{"compound": "HgIn2GeN4", "space_group": "I-42m", "method": "r²SCAN", "net magnetization [μ_B/atom]": 0.00}
{"compound": "MoCr4C4N", "space_group": "P321", "method": "r²SCAN", "net magnetization [μ_B/atom]": 0.00}